Simulation summary

compound & symmetry & functional & remark & result \\
\hline
Hg2 Mg2 S1 Se1 Te2 & #99 & LDA & doubtful: it includes the strain energy of another functional's geometry & E_f -0.53 eV atom⁻¹ \\
Ge1 In1 & #119 & r2SCAN & - & mean density of states in a window of roughly ±0.2 eV centred on EF 0.465 states/eV per atom; avg. Fermi velocity vF 10.64 10⁵ m/s \\